Simulation summary

Task: estimate the DFT (PBE) result for Cs2H6SnO6 in No. 148 (remark: doubtful).
Answer: hole eff. mass (directional harmonic avg.) 4.458 m_e

Task: estimate the PBE+D3(BJ) result for a 2D sheet of BiSbTe3 in No. 160 (2L).
Answer: hole eff. mass (directional harmonic avg.) 0.234 m_e

Q: What does WC give for SnGeSi4O12 in C2?
A: The hole eff. mass (directional harmonic avg.) is 3.123 m_e and the ΔE_mix vs. C2 GeSi2O6 and C2 SnSi2O6 is 2.718 meV/atom.

Q: What does DFT (PBE) give for NbTa3N4O4 in No. 1 (remark: doubtful)?
A: The hole eff. mass (directional harmonic avg.) is 1.267 m_e.